Computed values

Calculations on TaWMoAl (space group F-43m) with SevenNet-l3i5 (machine-learned potential) yield a wavenumber of the lowest-lying optical phonon at the Brillouin zone centre (negative if imaginary) of 115.2 cm⁻¹.
With EAM (force field), we obtain for PtCu2Al3 (space group P4/mmm) a wavenumber of the lowest-lying optical phonon at the Brillouin zone centre (negative if imaginary) of 82.01 cm⁻¹.
With r2SCAN+D3(BJ), we obtain for Sn2Pt2S7Se (space group Cm) (+1.5% uniaxial strain along [100]) a volume of 21.9 Å³/atom.
Calculations on WO3 (space group Pm-3m) (+1% biaxial strain in the (001) plane) with DFT-PBE (remark: without LO-TO splitting) yield a maximum zone-center phonon frequency (no LO-TO splitting) of 565 cm⁻¹.